Computed values

Cd1 Te1, tellurium self-interstitial, charge +2, atom: Cd with 4 Te at 2.74 to 3.20 Å, 3.2 Å from the defect | r²SCAN (remark: metastable, as the same atoms form a lower defect) | Cd Bader charge q (ground state): 0.58 e | defect-induced change in the Bader charge on cadmium: -0.02 e